Calculations on Na2HfTeO6 (R-3) with r²SCAN (remark: without LO-TO splitting) yield a highest phonon wavenumber at q = 0 (without LO–TO splitting) of 866 1/cm. Calculations on LaYCu2 (P4/mmm) with HISS+SOC yield a computed Eg of 0.00 eV. With HSE, we obtain for TiW2N3 (R32) (remark: doubtful: it includes the strain energy of another functional's geometry) an E_f of -0.80 eV/atom. Calculations on Mg2Ag6B (Fm-3m) with GGA-PBEsol yield a cell volume per atom of 16.3 Å³/atom. Calculations on PtNiO4 (P2/m) with rVV10 yield a lowest Γ-point phonon frequency excluding acoustic modes (imaginary reported as negative) of 183.0 1/cm. Calculations on V3Si2Ge4 (C2) with r²SCAN+rVV10 (remark: doubtful: it includes the strain energy of another functional's geometry) yield an E_f of -0.25 eV/atom. With MACE-MPA-0 (machine-learned potential), we obtain for Hf2MoAu (Fm-3m) an E_f of -0.28 eV/atom. Calculations on Ga5AlN2As4 (P3m1) with GGA-PBEsol yield a K0 of 83 GPa. With LDA, we obtain for Zr3Ti3Mn2CoPd3 (Cmm2) (remark: doubtful: it includes the strain energy of another functional's geometry) an enthalpy of mixing ΔH_mix from the P4mm end members ZrTiCoPd and ZrTiMnPd of 8.27 meV atom⁻¹. With r²SCAN+rVV10, we obtain for Fe2CoGe (P4/mmm) (-0.5% biaxial strain in the (100) plane) an average DOS within approximately ±0.2 eV of the Fermi level of 0.668 states/eV per atom, an average band velocity magnitude at EF of 4.100 10⁵ m/s, a near-EF spin polarization of -47.62 %, a largest on-site spin moment of 2.873 Bohr magnetons, an elastic strain energy of 0.402 meV atom⁻¹ and a mean biaxial stress (tension positive) of -0.960 GPa. With r²SCAN, we obtain for Nb5In3 (Cmmm) (remark: without LO-TO splitting) a highest phonon wavenumber at q = 0 (without LO–TO splitting) of 240 1/cm. Calculations on A15 Ta3Au (Pm-3n) (-0.5% uniaxial strain along [001]) with HSE12s yield a computed Eg of 0.00 eV. Experiment gives unstrained Ta3Au (A15, Pm-3n) a band gap of 0 eV (a metal, no gap). Calculations on Al4PAs3 (Pm) with PET-OMAD-S (machine-learned potential) (remark: without LO-TO splitting) yield a highest phonon wavenumber at q = 0 (without LO–TO splitting) of 403 1/cm. Calculations on moissanite-6H (SiC) with r²SCAN yield a lowest Γ-point phonon frequency excluding acoustic modes (imaginary reported as negative) of 147.4 1/cm, a directionally averaged lattice thermal conductivity κL at 300 K of 356.5 W m⁻¹ K⁻¹, a lattice thermal conductivity κ⊥ (normal to c) at 300 K of 404.1 W m⁻¹ K⁻¹, a lattice thermal conductivity κL along c at 300 K of 261.3 W m⁻¹ K⁻¹ and an average lattice thermal conductivity of the isotopically pure crystal at 300 K of 402.4 W m⁻¹ K⁻¹. In the lab, it shows a thermal conductivity of 4.9 W/(cm K), or 490 W/(m K) (6H, 293 K, doping 1e17 cm-3), a thermal conductivity of 490 W/(m K) (6H, single crystal, in the basal plane, 300 K, high purity) and a thermal conductivity of 273 W/(m K) (6H, single crystal, along c, 300 K, semi-insulating). With r²SCAN, we obtain for Mg3SnTe4 (P4/mmm) a cell volume per atom of 28.0 Å³/atom. With PET-OMAD-S (machine-learned potential), we obtain for SnPbGe2 (Pmc2_1) (under biaxial strain of +1.6% in the (001) plane) a cell volume per atom of 30.8 Å³/atom. With MACE-MPA-0 (machine-learned potential), we obtain for ScIn2AlN4 (R3m) a C44 of 93.60 GPa, an isotropic Poisson ratio (VRH) of 0.270, a longitudinal sound velocity vl (polycrystalline) of 7.120 km s⁻¹, an aggregate shear-wave velocity VS of 3.996 km s⁻¹ and a θD from elastic constants of 586.6 K. Calculations on SrMgO2 (P4/nmm) with r²SCAN yield an effective mass of electrons of 0.56 m₀. With r²SCANh, we obtain for In2Ga5P6Sb (R3m) a cell volume per atom of 22.8 Å³/atom. With GGA-PBEsol, we obtain for La2NCl (R-3m) (same cell size and shape as La2CCl) (remark: doubtful: two programs disagree under PBEsol) a c-axis unscreened plasma energy of 0.746 eV and a ρλ along the c-axis of 254.9 10⁻¹⁶ Ω m². With LDA, we obtain for CsK3H4 (I4/mmm) a C13 of 8.91 GPa, a C33 of 41.64 GPa, a C44 of 7.28 GPa, an isotropic Poisson ratio (VRH) of 0.279, a longitudinal sound velocity vl (polycrystalline) of 3.591 km s⁻¹ and an aggregate shear-wave velocity VS of 1.988 km s⁻¹. With GGA-PBEsol, we obtain for HfTi5In2 (Cmmm) an aggregate shear-wave velocity VS of 2.935 km s⁻¹ and a θD from elastic constants of 370.0 K. Calculations on GeH3Cl (Cmc21) (at 6 GPa) with rVV10 yield a cell volume per atom of 12.1 Å³/atom. Calculations on PbCdSnS3 (P3m1) (under biaxial strain of +0.75% in the (0001) plane) with HSE yield a unit-cell parameter a of 4.102 Å, a unit-cell edge length c of 9.852 Å, a crystallographic density Dx of 6.182 g/cc, an average nearest-neighbor distance of 2.846 Å, a shortest S–neighbor distance in the first coordination shell of 2.760 Å and a distance from sulfur to the furthest atom in its first coordination sphere of 2.989 Å. With HSE, we obtain for Na3H2F (Immm) an aggregate shear-wave velocity VS of 3.556 km s⁻¹ and a θD from elastic constants of 492.7 K. Calculations on LaPd2Ga3 (P6/mmm) (on the lattice of LaCu2Ga3) with GGA-PBEsol yield an average DOS within approximately ±0.2 eV of the Fermi level of 0.454 states/eV per atom, an orientationally averaged unscreened plasma frequency of 5.946 eV, a basal-plane Drude plasma energy ħω_p of 6.194 eV, a c-axis unscreened plasma energy of 5.416 eV, a bulk resistivity × MFP, directional mean of 10.57 10⁻¹⁶ Ω m² and a ρλ figure of merit for basal-plane transport of 9.612 10⁻¹⁶ Ω m². With r²SCAN+SOC, we obtain for AgCuGa2Te3S (Cm) (under biaxial strain of -1.5% in the (001) plane) an elastic strain energy of 2.455 meV atom⁻¹ and a mean biaxial stress (tension positive) of -1.009 GPa. With HSE, we obtain for MnAl2 (P4/mmm) (same cell size and shape as MnGa2) an average DOS within approximately ±0.2 eV of the Fermi level of 0.329 states/eV per atom, a near-EF spin polarization of -12.68 % and a largest on-site spin moment of 3.683 Bohr magnetons. With GGA-PBEsol, we obtain for monoclinic NiP2 a θD from elastic constants of 533.2 K. With r²SCAN, we obtain for Ba2MgSeO6 (Fm-3m) an effective mass of electrons of 0.33 m₀. Calculations on In5NP2As2 (R3m) (-2.4% biaxial strain in the (0001) plane) with MACE-MPA-0 (machine-learned potential) yield an elastic strain energy of 11.80 meV atom⁻¹ and a mean biaxial stress (tension positive) of -3.172 GPa. Calculations on FeGa (Pm-3m) with RPA@PBEsol (remark: doubtful: it includes the strain energy of another functional's geometry) yield an E_f of -0.08 eV/atom.